Computed values

We ran LAK + Boltzmann transport with a constant relaxation time on LaIrIn2 (space group Cmcm) (r2SCAN structure, axes a < c < b) (remark: the same calculation in r2SCAN missed its lab check on Hall coefficients for a constant mean free path; the mean Hall coefficient's sign depends on the scattering that is assumed) and found that its low-field ordinary Hall constant at 295 K for a field applied along the a direction (positive if hole-like) is -2.50 ×10⁻¹⁰ m³/C, its ordinary low-field Hall coefficient RH for B ∥ b at 295 K (negative for electrons) is 3.42 ×10⁻¹⁰ m³/C, its low-field ordinary Hall coefficient RH at 295 K for B ∥ c is 0.519 ×10⁻¹⁰ m³/C and its directional mean of the ordinary Hall coefficient for ωcτ ≪ 1 at 295 K (RH < 0 for electrons) is 0.480 ×10⁻¹⁰ m³/C.
We ran HSE06 + Boltzmann transport with a constant mean free path on BaPd2Bi2 (space group P21/m) (r2SCAN structure, axes b < a < c) (remark: the same calculation in r2SCAN missed its lab check; without dispersion, so weakly bound layers or chains may lie too far apart; so anisotropic that a polycrystal's value can lie far from the mean) and found that its directional mean of the ordinary Hall coefficient for ωcτ ≪ 1 at 295 K (RH < 0 for electrons) is 0.648 ×10⁻¹⁰ m³/C.
We ran HSE06 + Boltzmann transport with a constant relaxation time on tetragonal Au2Si2Sr (space group I4/mmm) (structure optimized with r2SCAN) (remark: the same calculation in r2SCAN missed its lab check on Hall coefficients for a constant mean free path) and found that its low-field ordinary Hall constant at 295 K for a field applied along the a direction (positive if hole-like) is 0.149 ×10⁻¹⁰ m³/C, its low-field ordinary Hall coefficient RH at 295 K for B ∥ c is -0.252 ×10⁻¹⁰ m³/C and its directional mean of the ordinary Hall coefficient for ωcτ ≪ 1 at 295 K (RH < 0 for electrons) is 0.015 ×10⁻¹⁰ m³/C.
We ran PBEsol + Boltzmann transport with a constant mean free path on TlMo3Te3 (space group P63/m) (r2SCAN structure) (remark: the same calculation in r2SCAN missed its lab check; without dispersion, so weakly bound layers or chains may lie too far apart; its Fermi surface is small, so slight doping could change this greatly; a component's sign depends on the scattering that is assumed; so anisotropic that a polycrystal's value can lie far from the mean; numerically unsure, as it hardly conducts in one direction) and found that its low-field ordinary Hall constant at 295 K for a field applied along the a direction (positive if hole-like) is 1.17 ×10⁻¹⁰ m³/C, its low-field ordinary Hall coefficient RH at 295 K for B ∥ c is -806 ×10⁻¹⁰ m³/C and its directional mean of the ordinary Hall coefficient for ωcτ ≪ 1 at 295 K (RH < 0 for electrons) is -268 ×10⁻¹⁰ m³/C.